Calculated properties

crystal & space group & functional & calculated direct gap E_g,dir [eV] \\
\hline
W4SeTe7 & Cm & AK13 & 0.933 \\